{"compound": "thermal ALD of Pt on Pt(111) from Pt(CH3)2(cod), then HI, then H2", "system": "doses: 10 Pa for 2 s then 100 Pa for 10 s then 100 Pa for 10 s, with 5 s purges, cod: 1,5-cyclooctadiene", "method": "a mean-field microkinetic model on optB88-vdW//rev-vdW-DF2 (worse than guessing on published processes)", "remark": "this model missed its lab check; the precursor already loosens a ligand as it lands; the model has no sink for the precursor's carbon, so any that stays limits growth; no growth of Pt, with solid C favoured; that may be false, as this functional puts deposition too far uphill", "net growth per cycle (GPC) of Pt at 200 °C [atoms/nm²]": 0.00, "net growth per cycle (GPC) of Pt at 300 °C [atoms/nm²]": 0.00}